[r2SCAN on HSE06 geometries] bixbyite indium oxide (Ia-3), Al–Mo defect pair (Al_{In}–Mo_{In}), charge +2, spin 1/2, on the In site with 6 O at a mean 2.18 Å and the In site with 6 O at a mean 2.19 Å, about C1 symmetry, nucleus: Al with 5 O at 1.83 to 1.97 Å, part of the defect, 3.53 Å from the atom with the most spin: quadrupole coupling constant CQ(²⁷Al) = 5.57 MHz, atomic spin population (Voronoi partitioning) = 0.001 electrons
[r2SCAN] Ti2AlN (P63/mmc), substitutional La on the Ti site (La_{Ti}) (remark: not checked against measurements): heat of solution of lanthanum (references: bulk La and bulk Ti) = 3.65 eV
[PBEsol ΔSCF on r2SCAN+rVV10 geometries] clean (0001) surface of β-Si3N4, C atom (bonded to 3 H and C; 3.3 Å above the adsorbate-free surface's top heavy atom; one of 5 alike) of intact adsorbed SiH2(NHtBu)2, adsorption density 0.67 nm⁻² (remark: its lab check passed, but had no case like this; the surface is metastable, as it has a lower form; partly dissociated, with a bond stretched by over 18%; at best metastable, as a reacted form is lower): C 1s core ionization energy (relative to the vacuum level of the surface with no adsorbate, calibrated using one experimental peak) = 290.54 eV
[PBEsol on r2SCAN+rVV10 geometries] Ba4Hf3O10 in the Ruddlesden-Popper structure, epitaxial (001) film at +2% misfit strain, I4/mmm symmetry, axes referred to the undistorted Ruddlesden-Popper cell, a ≤ b (remark: this method missed its lab check; functionals give different space groups): ε∞ along a = 4.55, ε^∞_bb = 4.55, high-frequency dielectric constant along c = 4.61
[HSE06] 3C-silicon carbide (F-43m), substitutional Fe on the Si site (Fe_{Si}), 3C polytype, charge +1, spin 1/2, about D2d symmetry, nucleus: Si with 4 C at 1.88 to 1.91 Å, 3.1 Å from the atom with the most spin, mean of 8 alike (remark: the ground state is unsure; may be spin-contaminated): atomic spin population (Voronoi partitioning) = 0.002 electrons, PAW-sphere s spin population of the atom = 0.001 electrons, local p-channel spin population (PAW-sphere projection) = 0.002 electrons, Nd↑ − Nd↓ in the atom's PAW sphere = -0.002 electrons
[r2SCAN] Mo3Al (Pm-3n), substitutional Y on the Mo site (Y_{Mo}) (remark: not checked against measurements): heat of solution of yttrium (references: bulk Y and bulk Mo) = 2.15 eV
[PBEsol on r2SCAN geometries] HfC (hafnium carbide) (Fm-3m), Co diffusing by the vacancy mechanism, at a Hf lattice site with a paired Hf vacancy, rich limits bounded by the pure elements or by spontaneously forming vacancies, no competing compounds included (remark: the same calculation in r2SCAN missed its lab check; a lower path may be missing; diffusion in real samples may be far faster): activation energy for diffusion including vacancy formation in the hafnium-rich limit = 10.49 eV, activation energy for diffusion including vacancy formation in the carbon-rich limit = 9.27 eV
[RPBE ΔSCF on r2SCAN+rVV10 geometries] clean Ta(110) surface, surface Ta atom (bonded to H and 10 Ta, and to As of the adsorbate; 0.1 Å above the adsorbate-free surface's top heavy atom; one of 2 alike) beside reacted AsH3 (split into As (on Ta) and 3 × H (on Ta)), adsorption density 0.81 nm⁻² (remark: its lab check passed, but had no case like this; other products may be lower): Ta 4f7/2 BE (vs. EF, one-point calibration to experiment) = 21.95 eV, Ta 4f7/2 chemical shift referenced to the substrate's own Ta 4f7/2 line = 0.38 eV